Simulation summary

Ru2CuAl3, thin (010)-oriented layer, ~12 Å slab cut parallel to {110} of the cubic parent structure, with W occupying the outermost Ru sites by HSE06 hybrid DFT → electronic density of states near the Fermi level (within about 0.2 eV) 0.288 states/eV per atom
Au6Sn3Bi in Cmc21, (010) surface, 10.8 Å film by DFT (PBEsol) (remark: doubtful) → electronic density of states near the Fermi level (within about 0.2 eV) 0.292 states/eV per atom
YPt2Al in R-3m by rev-vdW-DF2 → electronic density of states near the Fermi level (within about 0.2 eV) 0.479 states/eV per atom, Fermi-surface average of v_F 6.284 10⁵ m/s
(001) MnPt3Cu surface in No. 63, film thickness 7.7 Å by HSE12s (remark: not the ground state) → electronic density of states near the Fermi level (within about 0.2 eV) 0.327 states/eV per atom, DOS spin polarization near E_F -0.21 %, maximum atom-resolved spin moment 4.631 μ_B
MnCo2Al in Fm-3m by DFT (PBEsol) → electronic density of states near the Fermi level (within about 0.2 eV) 0.521 states/eV per atom, Fermi-surface average of v_F 1.531 10⁵ m/s, maximum atom-resolved spin moment 2.589 μ_B
NbCu2, (110) film, about 10 Å thick ({100} on the underlying cubic axes), with Co for the outermost Cu by DFT (PBEsol) → electronic density of states near the Fermi level (within about 0.2 eV) 0.943 states/eV per atom
Mg3PtPd, (001) film, about 9 Å thick ({110} on the underlying tetragonal axes), with Ag for the outermost Mg by HSE06 hybrid DFT → electronic density of states near the Fermi level (within about 0.2 eV) 0.257 states/eV per atom
Mg3ScNi4 in No. 123 by r2SCAN meta-GGA → electronic density of states near the Fermi level (within about 0.2 eV) 0.583 states/eV per atom
Ta4MoC4 in No. 87 by HSE06 hybrid DFT → electronic density of states near the Fermi level (within about 0.2 eV) 0.193 states/eV per atom
TiNbVIr in No. 216 by DFT-LDA → electronic density of states near the Fermi level (within about 0.2 eV) 0.669 states/eV per atom, Fermi-surface average of v_F 4.142 10⁵ m/s
Zr2Se3Te in C2/m, sheet, 2 layers by rVV10 → electronic density of states near the Fermi level (within about 0.2 eV) 0.142 states/eV per atom
(11-20) MgCuS2 surface in No. 156, film thickness 7.6 Å by DFT (PBEsol) → electronic density of states near the Fermi level (within about 0.2 eV) 0.534 states/eV per atom